Calculated properties

r²SCAN predicts that MgCdZnO3 in P2_1, monoclinic has an electron effective mass m* of 0.25 mₑ.